DFT results

ordered W0.5Mo0.5Pt2 (110) in P4/mmm, tetragonal, film thickness 7.8 Å
functional: rev-vdW-DF2
density of states N(E) averaged over approximately EF ± 0.2 eV: 0.897 states/eV per atom

BaAuSn in P63/mmc, (11-20) surface, 7.0 Å film
functional: hybrid DFT (HSE06)
remark: doubtful
density of states N(E) averaged over approximately EF ± 0.2 eV: 0.822 states/eV per atom

EuFe2Si2 in I4/mmm, tetragonal
functional: PBEsol+U+SOC
density of states N(E) averaged over approximately EF ± 0.2 eV: 1.234 states/eV per atom
maximum local spin moment: 6.393 μB
highest atom-resolved orbital moment mL in absolute value: 0.754 μB

YIr2O6 in P-31m, trigonal
functional: MS-B86bl
remark: not the ground state
density of states N(E) averaged over approximately EF ± 0.2 eV: 0.325 states/eV per atom
spin polarization near the Fermi level: -20.33 %
maximum local spin moment: 0.890 μB

SrNiCu2Ga4 in R-3m
functional: AM05
density of states N(E) averaged over approximately EF ± 0.2 eV: 0.357 states/eV per atom

SrAu2ZnSn (100) in I-4m2, tetragonal, film thickness 6.6 Å
functional: SG4
remark: doubtful
density of states N(E) averaged over approximately EF ± 0.2 eV: 0.533 states/eV per atom

V2RhPt3 (110) in Pmm2, orthorhombic, film thickness 4.4 Å
functional: DFT (PBEsol)
density of states N(E) averaged over approximately EF ± 0.2 eV: 0.936 states/eV per atom

Au2SiTe4, (101) film, about 10 Å thick (on the ordered crystal's own axes), with S for the outermost Te
functional: DFT (PBEsol)
density of states N(E) averaged over approximately EF ± 0.2 eV: 0.518 states/eV per atom

Ni3Ge2 in R-3m, (0001) surface, 6.1 Å film
functional: DFT (LDA)
density of states N(E) averaged over approximately EF ± 0.2 eV: 0.666 states/eV per atom

Sn4PSe3 in I4/mmm, tetragonal
functional: DFT (PBEsol)
density of states N(E) averaged over approximately EF ± 0.2 eV: 0.414 states/eV per atom
shear modulus (VRH average): 26.72 GPa
Hill-averaged Young's modulus: 69.89 GPa
elastic stiffness coefficient c11: 142.1 GPa
elastic stiffness coefficient c12: 28.18 GPa
elastic stiffness coefficient c13: 19.20 GPa

Sr2P (11-20) in R-3m, rhombohedral, film thickness 4.5 Å
functional: vdW-DF
density of states N(E) averaged over approximately EF ± 0.2 eV: 0.537 states/eV per atom

ordered Nb2W2.5Mo0.5 (101) in P4/mmm, tetragonal, film thickness 12.5 Å
functional: hybrid DFT (HSE06)
density of states N(E) averaged over approximately EF ± 0.2 eV: 0.601 states/eV per atom

Co8Au (001) in I4/mmm, tetragonal, film thickness 3.5 Å
functional: hybrid DFT (HSE06)
remark: doubtful: the cells may be in different spin or electronic states, so their differences needn't come from the stated change
density of states N(E) averaged over approximately EF ± 0.2 eV: 0.263 states/eV per atom
spin polarization near the Fermi level: 23.14 %
maximum local spin moment: 2.160 μB

LiTl2TiCl6 (10-10) in R-3, rhombohedral, film thickness 6.0 Å
functional: DFT (PBEsol)
density of states N(E) averaged over approximately EF ± 0.2 eV: 0.524 states/eV per atom
spin polarization near the Fermi level: 100 %
maximum local spin moment: 0.896 μB

PtCu2 (10-10) in P-3m1, trigonal, film thickness 9.2 Å
functional: rVV10
density of states N(E) averaged over approximately EF ± 0.2 eV: 0.537 states/eV per atom

ordered ScIn0.8Ga0.2 (110) in P4/mmm, tetragonal, film thickness 9.0 Å
functional: r2SCAN+SOC
density of states N(E) averaged over approximately EF ± 0.2 eV: 0.774 states/eV per atom